C6H22F4N2Sn in P-1 was studied in mBEEF (remark: doubtful), where its orientationally averaged effective hole mass (harmonic average) equals 6.319 m_0.